DFT results

At the DFT (r2SCAN) level, the Al-S pair (Al on Mo's site and S on Mo's site) in cubic Mo (Im-3m) (108-site supercell, 3.08 Å apart, on lattice sites 2.73 Å apart, sharing no host neighbours) shows a d_min(S-Mo) of 2.41 Å and a displacement of S from the ideal lattice site of 0.35 Å.